DFT results

We ran DD-PBE0 on HSE06 geometries on the complex formed by Mg incorporated on the Ga sublattice and Fe incorporated on the Ga sublattice in wurtzite GaN (charge 0, spin 2, about Cs symmetry, nucleus: Ga with 4 N at 1.93 to 1.96 Å, 3.2 Å from the atom with the most spin, mean of 2 alike) and found that its quadrupole coupling eQVzz/h of ⁶⁹Ga is 10.5 MHz and its net spin on the atom (in its Voronoi cell) is 0.017 electrons.

When the complex formed by the O vacancy and S incorporated on the O sublattice in monoclinic Ga2O3 (charge +1, spin 1/2, on the O site with 3 Ga at a mean 1.91 Å and the O site with 3 Ga at a mean 1.91 Å, about C1 symmetry, nucleus: Ga with 3 O at 1.85 to 1.89 Å, with the most spin) is calculated with DD-PBE0 on HSE06 geometries (remark: this charge is never the stable one), the quadrupole coupling eQVzz/h of ⁶⁹Ga is 16.9 MHz and the net spin on the atom (in its Voronoi cell) is 0.400 electrons.